Calculated properties

amorphous InGaZnO4 of low density (5.53 g/cm³), Zn atom (bonded to 4 O at 1.89 to 2.08 Å), defect-free, quenched sample 7 | LAK on r2SCAN geometries (remark: such values missed their lab check; a learned potential made the glass) | quadrupole coupling C_Q of ⁶⁷Zn: 22.1 MHz